Calculated properties

Pb2ZrTiO6 in P4mm, 1 + 1 superlattice by GW (G0W0 from PBE) -> calculated VBM–CBM gap 2.97 eV
HfTiGe2 in Amm2 by DFT-LDA -> near-Fermi-level density of states (DOS, window half-width ≈ 0.4 eV) 0.496 states/eV per atom
BiSbSeTe2, sheet, bilayer, one layer rotated by 180°, Te directly above Te by PBE+D3(BJ) (remark: doubtful) -> IP 5.41 eV
SnSSe, sheet, two layers, parallel, Se over Sn by r²SCAN+D3(BJ) (remark: doubtful) -> IP 6.67 eV
molybdenum(IV) telluride (MoTe2), sheet by r²SCAN+rVV10 -> IP 5.01 eV
CdHg2Zn3Se3S3 in Cm, 1/1 SL by PBE+D3(BJ) (remark: doubtful: it includes the strain energy of another functional's geometry) -> formation energy per atom -0.51 eV/atom
AlGaAs2 in P3m1, 1/1 SL by GLLB-SC -> CBM effective mass 0.09 m_0
In3PSb2 in P3m1 by rVV10 -> near-Fermi-level density of states (DOS, window half-width ≈ 0.4 eV) 0.073 states/eV per atom
ZnMnS2 in P3m1 by GGA-PBE -> mean atomic volume 21.3 Å³/atom
Mg2ZnCdTe4 in P-4m2, 2/2 SL by mBJ -> CBM effective mass 0.21 m_0
CuAgIn2S4 in P-4m2, 1/1 SL by PBE+D3(BJ) (remark: doubtful: it includes the strain energy of another functional's geometry) -> formation energy per atom -0.50 eV/atom
HfSi2C3 in P63mc by GGA-PBEsol -> calculated VBM–CBM gap 0.89 eV